Simulation summary

Task: estimate the HISS result for the (010) surface of SnGeTe2 (Cm) (8.6 Å film).
Answer: electron affinity (EA) 3.9 eV

Task: estimate the r2SCAN+rVV10 result for Zn incorporated on the Ga sublattice in CoFe4Ga (P4/mmm) (on 1 of 4 sublattice sites) (remark: doubtful).
Answer: total spin moment per cell 49.14 Bohr magnetons